Simulation summary

ScRuCoP2 (space group I-4m2), (100) surface, 5.7 Å film
functional: r2SCAN+rVV10
density of states within about 0.2 eV of the Fermi level: 0.683 states/eV per atom

Sc4AgZn (space group P4/mmm), (110) surface, 9.2 Å film
functional: HSE06
density of states within about 0.2 eV of the Fermi level: 0.731 states/eV per atom

CGa2La2Ru2, (100) slab, approximately 13 Å thick, indexed in the ordered unit cell, with Al on the outermost Ga sites
functional: r2SCAN
density of states within about 0.2 eV of the Fermi level: 0.591 states/eV per atom

ZrMo2SiC4 (space group P3m1), (11-20) surface, 8.5 Å film
functional: r2SCAN
density of states within about 0.2 eV of the Fermi level: 0.422 states/eV per atom